First-principles data

According to r2SCAN, the (20-1) surface of CuV8O20 in P2/m has a workfunction of 6.8 eV.
At the PBEsol level, the (0001) surface of Zr2Nb4Mn7 in R-3m (no spin) shows a workfunction of 3.0 eV.
At the PBEsol level, a (0 1 1) slab of ordered FeAs0.5P0.5 in P2_1/m shows a workfunction of 5.0 eV.
According to r2SCAN, a (3 3 1) slab of IrAl2 in Fm-3m has a workfunction of 4.5 eV.
At the r2SCAN level, a (0 1 1) slab of MgB6H5 in Imma shows a workfunction of 3.9 eV.
At the PBEsol level, a (2 1 0) slab of ReTc3 in Pm-3n shows a workfunction of 4.7 eV.
At the r2SCAN level, the (110) surface of SrMo8O12 in P4/mnc shows a workfunction of 3.6 eV.
At the r2SCAN level, a (1 0 1) slab of CrFe2P3 in Pnma shows a workfunction of 5.0 eV.
According to r2SCAN, a (1 0 2) slab of Y3AlH4 in P4/mmm has a workfunction of 3.4 eV.
At the r2SCAN level, a (1 1 1) slab of roaldite (Fe4N) shows a workfunction of 5.1 eV.
At the PBEsol level, a (0 1 0) slab of BaIn in Cmcm shows a workfunction of 2.1 eV.
At the PBEsol level, a (1 0 3) slab of Ni2Pd3 in P4/nmm shows a workfunction of 5.0 eV.
According to r2SCAN, a (1 1 0) slab of Co3O2F4 in P4_2/mnm has a workfunction of 6.5 eV.
At the r²SCAN+rVV10 level, the (001) surface of RbK2I2 in P4/nmm shows a workfunction of 2.3 eV.
At the r2SCAN level, a (0001) slab of NiSi5 in P-3m1 (spin polarization neglected) shows a workfunction of 5.5 eV.
According to r2SCAN, a (01-15) slab of Zr2Nb4Fe7 in R-3m has a workfunction of 3.9 eV.